{"compound": "Ga12 Pt1 Tb4 (100) surface", "space_group": "Im-3m", "system": "outermost layer a half layer of Ga, subsurface Tb4Ga2 and, on the other side, outermost layer a half layer of Ga, subsurface PtGa8", "method": "r²SCAN", "average surface energy [J/m^2]": 1.26, "average of the principal surface stresses (mean of both faces, tension positive) [N/m]": 1.1}
{"compound": "Ta3 W1 (110) surface", "space_group": "Cmcm", "system": "outermost layer 2 Ta, subsurface TaW", "method": "r²SCAN", "specific surface energy [J/m^2]": 3.10}
{"compound": "Nb2 Se6 V1", "space_group": "P-1", "method": "r2SCAN+rVV10", "monolayer electron affinity χ [eV]": 5.28, "monolayer thickness excluding van der Waals radii [Å]": 3.32, "interlayer distance in the bulk crystal [Å]": 6.37, "minimum interatomic separation between neighbouring layers [Å]": 3.76}
{"compound": "Ba4B2ON4", "space_group": "Cmce", "system": "Ba vacancy, site 8f at 0 0.19 0.31", "method": "DD-RSH-CAM", "charge-state transition level (4+/3+) referenced to the VBM [eV]": 0.73, "charge-state transition level (4+/3+) under the CBM [eV]": 4.17}
{"compound": "ilmenite-type zinc metasilicate (11-23) surface", "system": "outermost layer Zn, subsurface 2 O, from the bulk band edges", "method": "HSE06", "ionization energy [eV]": 7.74}
{"compound": "Ag1 Cd2 Ga1 S4", "space_group": "I-42m", "system": "point defect F_S", "method": "HSE06", "charge-state transition level (+/0) referenced to the VBM [eV]": 2.07, "charge-state transition level (+/0) under the CBM [eV]": 0.03, "charge-state transition level (0/−) referenced to the VBM [eV]": 2.09, "charge-state transition level (0/−) under the CBM [eV]": 0.01}
{"compound": "O8 Si1 Sn6", "space_group": "P6_3mc", "system": "point defect V_Si^{×}, under silicon-rich conditions", "method": "r²SCAN", "remark": "Another defect let the crystal relax to a form that is 5 meV per atom lower, so the crystal is unstable at 0 K", "defect formation energy [eV]": 10.52}
{"compound": "monoclinic zirconium oxide", "system": "Nb_Zr-Ca_Zr complex", "method": "r²SCAN", "charge-state transition level (−/2−) referenced to the VBM [eV]": 3.62, "charge-state transition level (2−/3−) referenced to the VBM [eV]": 4.11}
{"compound": "As2 Pt1 Si3", "space_group": "P1", "system": "point defect N_As, Wyckoff site 1a, (x, y, z) = (0.94, 0.56, 0.59), atomic chemical potentials minimizing the defect formation energy", "method": "r2SCAN with HSE06 band edges", "defect formation energy at mid-gap [eV]": 1.80}
{"compound": "YbNi2B2C", "space_group": "I4/mmm", "system": "(101) surface, ending in half a plane of Yb over Ni", "method": "r²SCAN", "isotropic surface stress f (tensile positive) [N/m]": 0.7}
{"compound": "Bi1 Sb7 Te12", "space_group": "C2/m", "system": "point defect V_Te, lattice site 8j, frac. coords. 0.03 0.38 0.35, grown under conditions where the defect forms most readily", "method": "r2SCAN+rVV10 with HSE06 band edges", "remark": "further charges may be stable", "defect formation energy at mid-gap [eV]": 1.36}
{"compound": "O8 Sr6 Zr1", "space_group": "Fm-3m", "system": "point defect V_Sr", "method": "r2SCAN with HSE06 band edges", "N_unpaired (q = +1)": 1, "N_unpaired (q = 0)": 0.00, "N_unpaired (q = -1)": 1, "N_unpaired (q = -2)": 0.00}
{"compound": "silver hollandite (AgMn4O8)", "system": "(100)-oriented surface, outermost layer a half layer of Ag, subsurface O", "method": "r²SCAN", "specific surface energy [J/m^2]": 0.63}
{"compound": "CuGa0.5In0.5Se2", "space_group": "I-42d", "system": "statistically disordered mixed crystal", "method": "HSE06", "calculated Eg [eV]": 1.02}
{"compound": "In1 O5 V2", "space_group": "Cmcm", "method": "r²SCAN", "saturation magnetization [T]": 0.36, "spin polarisation P(EF) [%]": 100}
{"compound": "Ca1 Pt1 Sn1", "space_group": "Pnma", "system": "pair of Pt_Sn and Sn_Pt antisite defects, charge: 0", "method": "r²SCAN", "energy cost of swapping two nearby atoms [eV]": 1.83}